Calculations on CH3N(CH2)CH2CN(CH3)CH3/Co(0001) with rev-vdW-DF2 yield a net Bader charge on the adsorbate of -0.66 e, a work function change on adsorption (one adsorbate per 0.85 nm²) of -1.86 eV and a highest harmonic wavenumber of the adsorbate of 3008 cm-1. With rev-vdW-DF2, we obtain for CCHCHCHC adsorbed on Ru(10-11) a net Bader charge on the adsorbate of -1.09 e, a work function change on adsorption (one adsorbate per 0.93 nm²) of -0.60 eV and a highest harmonic wavenumber of the adsorbate of 3059 cm-1. With r2SCAN+rVV10, we obtain for SiMe3(NHSiMe3) adsorbed on amorphous SiO2 with 4.1 Si-CH3 per nm² (coverage 0.69 per nm², intact) (remark: one small patch, and a learned potential made the glass) a net Bader charge on the adsorbate of 0.01 e and a vacuum level shift on adsorption of 0.21 eV. With rev-vdW-DF2, we obtain for N(CH3)2 adsorbed on the Mo(110) surface precovered with 10.7 × 10^14 O atoms/cm² (lateral cell area: 1.12 nm²) (remark: the layer has a lower arrangement that the search missed) a net Bader charge on the adsorbate of -0.33 e, a work function change on adsorption of -0.61 eV and a highest harmonic wavenumber of the adsorbate of 3012 cm-1. With rev-vdW-DF2, we obtain for RhO(CH2CHCHCH2)/Rh(111) a net Bader charge on the adsorbate of -0.59 e, a work function change on adsorption (one adsorbate per 1.01 nm²) of -0.87 eV and a highest harmonic wavenumber of the adsorbate of 3075 cm-1. With rev-vdW-DF2, we obtain for the Si-terminated MoSi2(10-11) slab (hexagonal bulk structure) with CHCHCHCC adsorbed a net Bader charge on the adsorbate of -3.46 e, a work function change on adsorption (one adsorbate per 1.07 nm²) of -0.40 eV and a highest harmonic wavenumber of the adsorbate of 3066 cm-1. Calculations on SiHCl2 adsorbed on Si-terminated Mo3Si(110) with rev-vdW-DF2 yield a net Bader charge on the adsorbate of -0.45 e, a work function change on adsorption (one adsorbate per 1.35 nm²) of 0.48 eV and a highest harmonic wavenumber of the adsorbate of 1458 cm-1. Calculations on SiH2Br on Si-terminated TiSi(210) (b < c < a setting) with rev-vdW-DF2 yield a net Bader charge on the adsorbate of -0.64 e, a work function change on adsorption (one adsorbate per 0.97 nm²) of 0.20 eV and a highest harmonic wavenumber of the adsorbate of 2091 cm-1. With rev-vdW-DF2, we obtain for N(CH3)2 on Ni-terminated δ-Ni2Si(100), indexed with b < a < c a net Bader charge on the adsorbate of -0.62 e, a work function change on adsorption (one adsorbate per 1.05 nm²) of -0.53 eV and a highest harmonic wavenumber of the adsorbate of 3022 cm-1. With rev-vdW-DF2, we obtain for IrCp adsorbed on Ir(211) a net Bader charge on the adsorbate of -0.04 e, a work function change on adsorption (one adsorbate per 1.09 nm²) of -0.99 eV and a highest harmonic wavenumber of the adsorbate of 3104 cm-1. Calculations on O2 on β-Ga2O3(010) with a fluorinated surface of 2.9 terminal and 8.7 bridging F per nm² (molecularly adsorbed at 0.73 per nm²) with r2SCAN+rVV10 (remark: the surface is metastable, as it has a lower form) yield a net Bader charge on the adsorbate of 0.01 e, a vacuum level shift on adsorption of -0.19 eV and a magnitude of the adsorbate's Hirshfeld spin moment of 1.95 μB. Calculations on GaCl3 adsorbed on bare C54-TiSi2(001) (coverage 0.64 per nm², intact) with r2SCAN+rVV10 (remark: the thin slab distorts; the surface is metastable, as it has a lower form; at best metastable, as a reacted form is lower in r2SCAN+rVV10) yield a net Bader charge on the adsorbate of -0.91 e and a work function change on adsorption of 0.73 eV.